{"formula": "NiSi", "sg": "Pnma", "case": "freestanding (100) thin film (t = 1.79 nm), 28 atomic layers thick, terminated on each side by Si 0.87 Å above the next Ni plane before relaxation, current in the [010] direction at 300 K", "xc": "PBEsol on rescaled r²SCAN geometries", "remark": "not checked against measurements", "ballistic conductance per width [G₀/nm]": 12.7, "ballistic conductance per cross-sectional area [×10¹⁵ S/m²]": 0.551, "ratio to the bulk's ballistic conductance per area": 0.953, "ratio to the bulk's conductivity (at the same constant relaxation time)": 0.581}
{"formula": "MoP", "sg": "P-6m2", "case": "freestanding (10-10) thin film (t = 1.12 nm), 8-atomic-layer slab with inequivalent surfaces, ordered H overlayer adsorbed on the P-terminated top at a coverage of 9.7 atoms nm⁻², current in the [1-210] direction at 300 K", "xc": "RPBE on rescaled r²SCAN geometries", "remark": "not checked against measurements", "ballistic conductance per width (Fermi level shifted by -0.2 eV) [G₀/nm]": 7.84, "ballistic conductance per width (Fermi level shifted by -0.1 eV) [G₀/nm]": 7.78, "ballistic conductance per width (Fermi level shifted by +0.1 eV) [G₀/nm]": 7.40, "ballistic conductance per width (Fermi level shifted by +0.2 eV) [G₀/nm]": 7.76}
{"formula": "Cu", "sg": "Fm-3m", "case": "freestanding (111) thin film (t = 1.24 nm), 6 ML, T = 300 K, I ∥ [1-21]", "xc": "PBEsol on rescaled r²SCAN geometries", "remark": "not checked against measurements", "ballistic conductance per width [G₀/nm]": 18.1, "ballistic conductance per cross-sectional area [×10¹⁵ S/m²]": 1.14, "ratio to the bulk's ballistic conductance per area": 1.00, "ratio to the bulk's conductivity (at the same constant relaxation time)": 0.984}
{"formula": "Mo", "sg": "Im-3m", "case": "free-standing 2.28 nm thick (111) film, 25 atomic layers, 300 K, current along [1-21]", "xc": "PBEsol + non-self-consistent spin-orbit coupling on rescaled r²SCAN geometries", "remark": "not checked against measurements", "ballistic conductance per width [G₀/nm]": 14.5, "ballistic conductance per cross-sectional area [×10¹⁵ S/m²]": 0.499, "ratio to the bulk's ballistic conductance per area": 0.394, "ratio to the bulk's conductivity (at the same constant relaxation time)": 0.151}